Calculations on trigonal Ga3In5SSe7 in P3m1 (1.5 GPa) with r2SCAN-L yield a calculated direct band gap of 0.785 eV.

Calculations on rhombohedral B2S4Sr in R-3 with PET-MAD-S 1.6 (machine-learned potential) yield a formation enthalpy of -1.1 eV atom⁻¹.

Calculations on triclinic MnWZr10 in P-1 with HSE yield a calculated band-gap energy of 0.0 eV.

Calculations on tetragonal HfN2Zn in I41/amd with LDA yield a volume per atom of 11 Å³ per atom.